According to HSE06 ΔSCF on r2SCAN+rVV10 geometries, a surface Al atom (bonded to 3 N, and to F of the adsorbate; 0.1 Å above the adsorbate-free surface's top heavy atom; Al-N 1.84 to 1.91 Å, Al-adsorbate F 1.71 Å; one of 2 alike) beside reacted WF6 (split into F4W (on Al and N) and 2 × F (on Al)) on clean AlN(10-10) (adsorbed at an areal density of 1.08/nm²) (remark: its lab check passed, but had no case like this; its calibration, in a metal, may not carry over; other products may be lower) has an Al 2p3/2 binding energy (referenced to the vacuum level of the adsorbate-free surface, calibrated to one measured line) of 78.41 eV.
At the HSE06 ΔSCF on r2SCAN+rVV10 geometries level, a C atom (in C5H7O2; bonded to 3 H and C; one of 2 alike) of reacted acetylacetone (enol) (split into C5H7O2 (on Ga) and H (on O)) on bare β-Ga2O3(010) (coverage 0.73 per nm²) (remark: its lab check passed, but had no case like this; the surface is metastable, as it has a lower form; other products may be lower) shows a C 1s binding energy (referenced to the vacuum level of the adsorbate-free surface, calibrated to one measured line) of 291.14 eV.
According to r2SCAN+rVV10, polar orthorhombic (Pca21) HfO2 with La on 6.25% of the cation sites and compensating vacancies on 1.56% of the O sites, with the dopants filling adjacent cation planes in turn, normal to the polar phase's c axis (stress-free, Hf30La2O63 cell, uniform polarization reversal with the polar and spacer layers swapping roles) has a mean anion displacement relative to the cations of 0.544 Å and a path-averaged effective charge of an anion of -1.94 e.
At the r2SCAN meta-GGA level, lanthanum–germanium co-doped tetragonal ZrO2 (P42/nmc), on 12.5% and 6.25% of cation sites respectively, with 3.12% of O sites vacant as compensation (zero pressure, one Zr26La4Ge2O62 SQS) (remark: not checked against measurements; the tetragonal cell is distorted, and is tetragonal only on average) shows an ε_∞ (mean) of 4.89.